## AgCd8Zn3Te12 (P1)
r²SCAN results
net magnetic moment μ: 0.00 μB/atom